r2SCAN meta-GGA gives Be on C's site next to Si on C's site in C (space group Fd-3m) (in its lowest form at each charge) (remark: the pair may not be bound) a (2-/-) level relative to the valence band maximum of 3.93 eV, a pressure coefficient of the (-1/-2) charge transition level with respect to the valence band edge of 8 meV/GPa and a ∂(E_CBM − ε(-1/-2))/∂P of -3 meV/GPa.
HSE06 on r2SCAN geometries predicts that an O atom (bonded to 1 Ga and 2 Zn; 3.92 Å from the defect) at an O vacancy (charge +2; the missing O was bonded to 2 Ga and 1 Zn; nearest metals Ga at 2.0 Å, Ga at 2.1 Å, Zn at 2.5 Å, Ga at 3.6 Å and Zn at 3.7 Å) in amorphous GaZnO_x (Ga/Zn = 5/1) (remark: such values missed their lab check; a learned potential made the glass) has a C_Q(¹⁷O) of 4.82 MHz.
r2SCAN+rVV10 predicts that the (100) surface of rock salt (Fm-3m) GaN (with water at a chemical potential of -1.5 eV from a free molecule's energy at 0 K, lowest termination found) (remark: this method missed its lab check) has an E_surf of 0.17 J m⁻².
CCSD(T)//ωB97X-D3(BJ) gives gaseous FeCp(OH) (name: (cyclopentadienyl)(hydroxo)iron) (remark: not checked against measurements) a vertical ionisation energy (VIE) of 8.18 eV.
r2SCAN+rVV10//rev-vdW-DF2 gives H transfer to the surface (SiH₂I₂* → SiHI₂* + H*) on the Si-terminated (112) slab of tetragonal WSi₂ with a preadsorbed O layer of 12.9 atoms nm⁻² (1.24 nm² surface supercell) (remark: the same calculation in rev-vdW-DF2 missed its lab check on clean surfaces' barriers; the surface itself rearranges; may include a further rebuilding of the surface; it binds differently on the clean surface) a transition-state destabilization relative to the clean surface, both energies referenced to the gas (positive = less stable) of 0.86 eV.
ωB97M-V/C-PCM//B3LYP-D4 predicts that the H₃PO₄-mediated scission of the Si–O bond of Si(C₆H₅)(OH)₂-OSiH₃, a cluster model of a low-κ film or a silane monolayer, in water (3 additional explicit H₂O, etchant at 1 mol L⁻¹, associative reaction path) (remark: this method missed its lab check) has a largest free energy barrier at 25 °C measured from the reactants or any preceding minimum of 71.5 kJ/mol and a log10 of the Eyring rate constant per bond (s⁻¹) at 25 °C and 1 M etchant of 0.3.
DFT-LDA gives polar orthorhombic (Pca21) HfO₂ with Sc on 6.25% of the cation sites and compensating vacancies on 1.56% of the O sites ((111) layer under equibiaxial strain of +3%, one Hf₃₀Sc₂O₆₃ special quasi-random cell, domain-wall-free polarization reversal through the tetragonal phase) (remark: the same calculation in r2SCAN+rVV10 missed its lab check; the tetragonal structure is distorted; real films switch at far lower fields) an intrinsic switching field from the maximum slope of the energy path, forward of 16.4 MV/cm and an intrinsic coercive field for backward switching, from the steepest slope of the energy path of 18.0 MV/cm.
BEEF-vdW on rev-vdW-DF2 geometries predicts that an ordered monolayer of the alcohol C12H26O (R-OH → RO* + H*, R = dodecyl, H* on a surface anion) on bare RuO2(110) (5.1 molecules per nm², 2 per cell) (remark: this kind of calculation missed its lab check; r2SCAN+rVV10's magnetism here may be an artefact; such changes were mostly too negative; protons moved, so the layer isn't quite the equation's product; without spin, though the layer may be magnetic) has a WF shift vs. uncoated substrate of -1.33 eV.
RPBE//rev-vdW-DF2 predicts that the reaction AlCl* + H* → Al* + HCl* on Al/Cu-terminated θ-CuAl2(101) (remark: this method puts whole depositions too far uphill) has a reaction energy with each species adsorbed separately of 1.59 eV.
r2SCAN+rVV10 predicts that the reaction H* + H* → H2(g) (recombinative desorption) at neighbouring atoms of two dimers in one row (Si-H and Si-H) on H-covered 2×1 surface of Ge(001) bearing a top layer of Si (surface cell area 2.56 nm²) (remark: this method missed its lab check on barriers) has a forward reaction barrier, Ea,fwd of 2.35 eV, a reverse activation energy from the adsorbed products of 0.11 eV and an overall energy barrier including desorption (largest rise from any state to a later one) of 2.35 eV.
RPBE on r2SCAN+rVV10 geometries predicts that (001)-oriented polar orthorhombic Hf₀.₅Zr₀.₅O₂ (space group Pca2_1) between short-circuited tantalum-terminated TaN(111) electrodes (8 cation planes thick, ordered alloy, rock-salt TaN strained to fit the film, abrupt single-domain model, polarization counted from cubic fluorite, with 1 O removed for each outermost cation at its top interface, polarized toward the top interface) (remark: the same calculation in HSE06 missed its lab check; an electrode reconstructed) has an electron Schottky barrier height with polarization pointing away from the interface of 0.81 eV, a Φn (P pointing toward the interface) of 0.44 eV, a p-type SBH (polarization away from the interface) of 3.33 eV and a hole Schottky barrier height with polarization pointing toward the interface of 3.69 eV.
rev-vdW-DF2 predicts that the reaction SiH3CH3* → CH3* + SiH3* on Si-terminated CoSi2(111) precovered with 5.4 CH3 per nm² (1.12 nm² cell) (remark: this method missed its lab check on clean surfaces' barriers; the surface itself rearranges) has an Ea from the adsorbed reactant of 1.81 eV and a transition-state energy relative to the gas-phase reactant of 1.48 eV.
HISS predicts that O vacancy with added H near the amorphous ZrO₂/amorphous Al₂O₃ interface (5.2 angstroms inside the Al₂O₃ (amorphous) from interface 1) (remark: one site in one model; the passivant doesn't stay bonded at the defect; a nearby site is lower; a lower state of another sort isn't counted; includes a wider rearrangement of the stack; its depth differs with its charge; the same calculation in HSE06 missed its lab check) has a Fermi level above the amorphous ZrO₂ VBM at which charge states +3 and +1 have equal formation energy of 3.14 eV.
r2SCAN meta-GGA predicts that vanadium-doped P6₃mc ZnO with 1.39% substitution on the zinc sublattice (5.9×10²⁰ dopant atoms/cm³) (neutral dopants in a periodic supercell, undoped r2SCAN lattice parameters, without SOC) (remark: the same calculation in HSE06 missed its lab check) has an electron optical mass parallel to c for the rigid-band host at equal carrier concentration of 0.385 m_e and a free-carrier optical mass for light polarized perpendicular to c (rigid-band host, equal electron concentration) of 0.401 m_e.
G0W0@ωB97X-D3(BJ)//ωB97X-D3(BJ) predicts that gaseous InMe(acac) (name: (acetylacetonato)(methyl)indium) (remark: not checked against measurements) has an IE of occupied level 1, numbered from the top with degenerate levels merged of 7.1 eV, an IE of occupied level 2, numbered from the top with degenerate levels merged of 8.8 eV, an IE of occupied level 3, numbered from the top with degenerate levels merged of 9.8 eV, an IE of occupied level 4, numbered from the top with degenerate levels merged of 9.9 eV, an IE of occupied level 5, numbered from the top with degenerate levels merged of 10.4 eV and an IE of occupied level 6, numbered from the top with degenerate levels merged of 11.5 eV.
HSE06 on r2SCAN+rVV10 geometries predicts that ZnO:Se (wurtzite, 4.17% of anion sites substituted) (stress-free Zn₄₈O₄₆Se₂ supercell, lowest-barrier unconstrained polarization reversal pathway found in 48 f.u.) has a calculated band gap (at the transition state) of 2.31 eV.